First-principles data

According to r²SCAN+rVV10, ZrV2Te6 (space group C2/m, #12) has an exfoliation energy without relaxing the layer of 25.9 meV/Å², a layer spacing in the crystal of 6.55 Å and a shortest contact between layers of 3.64 Å.
According to r²SCAN+rVV10, C10H10Cd2N4O10 (space group P21/c, #14) has an exfoliation energy without relaxing the layer of 67.5 meV/Å², a layer spacing in the crystal of 6.89 Å and a shortest contact between layers of 1.79 Å.
According to r²SCAN+rVV10, InSb2S4F (space group C2/m, #12) has an exfoliation energy without relaxing the layer of 42.7 meV/Å², a layer spacing in the crystal of 5.43 Å and a shortest contact between layers of 3.19 Å.
According to r²SCAN+rVV10, Ca2Bi10O17 (space group Cm, #8) has an exfoliation energy without relaxing the layer of 31.1 meV/Å², a layer spacing in the crystal of 9.27 Å and a shortest contact between layers of 3.04 Å.